DFT results

According to rVV10, LaBaPI₂ in P6̄m2 (at 6 gigapascals) has a volume of 39.3 Å³/atom.
At the PBE+D3(BJ) level, InGaSSe in P6̄m2 (under uniaxial strain of -3% in the [11̄00] direction) shows a volume of 24.9 Å³/atom.
At the GGA-PBE level, FeCoNi in P3m1 (+0.5% biaxial strain parallel to (0001)) shows a volume of 11.2 Å³/atom.
At the GGA-PBE level, Sc₂InGaO₆ in R3 shows a volume of 11.8 Å³/atom.
At the MACE-MPA-0 (machine-learned potential) level, PtNiGeSi in Pmn2₁ (+1.5% biaxial strain parallel to (100)) shows a volume of 14.8 Å³/atom.
At the DFT-LDA level, ordered Hf₀.₅Zr₀.₅ in R3̄m shows a volume of 21.1 Å³/atom.
At the r²SCAN level, HfSiC₂ in P3m1 shows a volume of 13.1 Å³/atom.
At the GGA-PBEsol level, CdCu₃SnSiO₈ in R3m (-2% biaxial strain parallel to (0001)) shows a volume of 11.0 Å³/atom.